DFT results

According to r2SCAN+rVV10, BaO₆Rb₂Se₂ (R-3m) has an energy offset between the first and second valence bands of 0.41 eV.

According to DFT (r2SCAN), IrNpO₆Sr (P-31c) has a hole effective mass in the ab plane of 4.6 m_e and a hole effective mass along c of 4.4 m_e.

According to DFT (r2SCAN), AgCrGeS3 (Cmcm) has an electron DOS mass mde of 3.5 m_e, a 300 K effective density of conduction-band states NC of 1.6e+20 cm^-3, an energy of the next same-spin conduction band above the lowest conduction band of 0.01 eV, an effective mass (holes) of 1.6 m_e, a hole DOS effective mass of 2.8 m_e and a VB effective density of states at room temperature of 1.2e+20 cm^-3.

According to DFT (r2SCAN), Ba₃C₃N₃Ni (P6₃/m) has a ΔHf of -0.67 eV per atom.

According to r2SCAN+rVV10, GaInMgSe₄ (I-4) has a bulk modulus B0 of 37 GPa.

At the r2SCAN+rVV10 shifted to the HSE06 gap level, C₁₂H₁₁CdN₉O₃ (C2) shows a lowest photon energy with direct absorption coefficient α_dir ≥ 1 μm⁻¹ of 4.33 eV, a calculated absorption onset relative to the band gap of 0.48 eV, a lowest photon energy with direct absorption coefficient α_dir ≥ 10 μm⁻¹ of 4.41 eV, an absorption coefficient at 589 nm from direct transitions of 0.00 per μm and an ideal solar conversion efficiency of a 0.5 micron thick PV cell without phonon-assisted absorption of 0.0 %.

According to r2SCAN+rVV10, Ge₆MnSe₈ (R-3) has a VB effective density of states at room temperature of 1.5e+19 cm^-3, a spacing between the uppermost valence band and the next one of like spin of 0.50 eV and an energy offset to the valence-band maximum of the other spin channel of 0.09 eV.

At the DFT (r2SCAN) level, CuNY₃ (Cmcm) shows a ΔHf of -0.82 eV per atom.

According to DFT (r2SCAN), CuNi₅Zn₄ (P4/mmm) has an abs. cross section per particle volume (small sphere in water, 400–700 nm) of 26 μm²/μm³ and an abs. cross section per particle volume (small sphere in water, 700–1350 nm) of 4.9 μm²/μm³.

At the hybrid DFT (HSE06) level, Ba4YNp3O12 (C2/m) shows a calculated Eg of 2.37 eV.

At the r2SCAN + SOC level, CLiPaSe (R-3m) shows a SOC-induced valence-band spin splitting of 0.00 meV, a linear-in-k valence-band spin-splitting parameter of 0.00 eV Å, a conduction band spin-splitting energy of 0.00 meV and a spin-splitting coefficient α for conduction electrons of 0.00 eV Å.

According to DFT (r2SCAN), Ga₃IrSr₃ (C2/m) has a density of states at the Fermi energy of 0.78 per eV per atom.

At the DFT (r2SCAN) level, Au₂Mg₂Zn (P4/mbm) shows a number of electrons in occupied 5d states per Au atom of 9.8, a barycentre of the filled part of the Au 5d band referenced to the Fermi energy of -5.17 eV, a number of electrons in occupied 3d states per Zn atom of 10 and a barycentre of the filled part of the Zn 3d band referenced to the Fermi energy of -7.53 eV.

According to DFT (r2SCAN), Li2SrAsH (Cmcm) has a conduction-band effective mass of 0.80 m_e.

According to DFT (r2SCAN), Ce3Pd20Ge6 (Fm-3m) has a density of states at the Fermi energy of 0.49 per eV per atom.

According to DFT (r2SCAN), PRu₂V (Cmcm) has a largest on-site spin moment (sphere-integrated) of 1.06 μB.

According to r2SCAN+rVV10, Na₂S₄SrTh (P2/m) has a Th quadrupolar coupling constant CQ (absolute value) of 1379 MHz and a maximum thorium nuclear quadrupole resonance (NQR) frequency of 370 MHz.

At the r2SCAN+U shifted to the HSE06 gap level, Ba₂NdO₆W (C2/m) (remark: 4f levels left out) shows a calculated absorption onset relative to the band gap of 1.63 eV, a lowest photon energy with direct absorption coefficient α_dir ≥ 10 μm⁻¹ of 2.60 eV, an absorption coefficient at 589 nm from direct transitions of 0.27 per μm and an ideal solar conversion efficiency of a 0.5 micron thick PV cell without phonon-assisted absorption of 6.7 %.

According to DFT (r2SCAN), B₂₄Ca₃La (Cmmm) has a C11 of 461 GPa, a C12 of 13.5 GPa, a C13 of 12.5 GPa, a C22 of 296 GPa, a C23 of 178 GPa and a C33 of 297 GPa.

At the DFT (r2SCAN) level, Al₃Cu₂Mg₉Si₇ (P-6) shows an average volume per atom of 17.7 Å³ per atom.

According to DFT (r2SCAN), Ag₂LaSc₂ (P4/mbm) has a partial DOS of La 5d states at EF per eV and La atom of 1.04, a partial DOS of La 4f states at EF per eV and La atom of 0.082, a partial DOS of Sc 3d states at EF per eV and Sc atom of 0.72 and a partial DOS of Ag 4d states at EF per eV and Ag atom of 0.050.

According to DFT (r2SCAN), Ti3Mn (Immm) has an average interband dielectric loss factor ε″ over the 800–2500 nm band of 32.

At the r2SCAN+rVV10 shifted to the HSE06 gap level, Rb2ThI5Br (I4mm) shows a lowest photon energy with direct absorption coefficient α_dir ≥ 1 μm⁻¹ of 3.95 eV, a calculated absorption onset relative to the band gap of 0.17 eV, a lowest photon energy with direct absorption coefficient α_dir ≥ 10 μm⁻¹ of 4.21 eV, an absorption coefficient at 589 nm from direct transitions of 0.00 per μm and an ideal solar conversion efficiency of a 0.5 micron thick PV cell without phonon-assisted absorption of 0.1 %.

At the DFT (r2SCAN) level, GaNb4Se4S4 (F-43m) shows a Curie temperature of 3.4 K, a mean-field estimate of the ordering temperature of 23 K and a Weiss constant θ of 23 K.

According to DFT (r2SCAN), chalcopyrite zinc silicon diphosphide (I-42d) has a bulk modulus divided by modulus of rigidity of 1.56, a longitudinal acoustic velocity of 7.13 km/s, a transverse elastic wave velocity vt of 4.19 km/s, a Debye-averaged speed of sound of 4.65 km/s, a Debye temperature (ΘD) of 519 K and an amorphous limit of the lattice thermal conductivity of 1.2 W m⁻¹ K⁻¹. Measurements on ZnSiP2 (I-42d) find a Debye temperature of 445.2 K (calorimetric, extrapolated to 0 K).

At the DFT (r2SCAN) level, Rh2IrO6 (P42/mnm) shows a ΔHf of -0.98 eV per atom.

At the r2SCAN+U level, CuFeO₆Y₂ (P2₁/c) shows a ΔHf of -2.58 eV per atom.

At the DFT (r2SCAN) level, Cr4ZnAlC2 (P-6m2) shows an average volume per atom of 11.3 Å³ per atom.

According to r2SCAN+U, BaO₁₆Ti₈ (P-1) has an average Bader volume per Ba atom of 26.4 Å3, an average Bader volume per Ti atom of 7.1 Å3 and an average Bader volume per O atom of 13.6 Å3.

At the DFT (r2SCAN) level, ordered Y₃In₀.₇₅Al₀.₂₅ (P4/mmm) shows an EFG Vzz (Al) of -0.25 ×10²¹ V/m², an Al quadrupolar asymmetry parameter ηQ of 0.00, an Al quadrupolar coupling constant CQ (absolute value) of 0.877 MHz and a maximum aluminum nuclear quadrupole resonance (NQR) frequency of 0.263 MHz.

At the r2SCAN+rVV10 level, C14H18Cl2N2O2Pd (P21/c) shows an avg. Bader charge (N) of -1.12 e, an avg. Bader charge (H) of 0.15 e, an avg. Bader charge (Pd) of 0.70 e, an avg. Bader charge (C) of 0.17 e, an avg. Bader charge (O) of -1.16 e and an avg. Bader charge (Cl) of -0.59 e.

At the DFT (r2SCAN) level, RuPd4 (I4/m) shows a density of states at the Fermi energy of 1.04 per eV per atom.